{"compound": "Sr3PbNiO6", "space_group": "R-3c, #167", "system": "at 300 K", "method": "r2SCAN+U", "κL along a [W m-1 K-1]": 3.8, "phonon thermal conductivity along b [W m-1 K-1]": 3.8, "κph ∥ c [W m-1 K-1]": 5.7}
{"compound": "manganese fluorosilicate", "space_group": "R-3, #148", "system": "at 300 K", "method": "r2SCAN+U", "κL along a [W m-1 K-1]": 2.9, "phonon thermal conductivity along b [W m-1 K-1]": 2.9, "κph ∥ c [W m-1 K-1]": 4.0}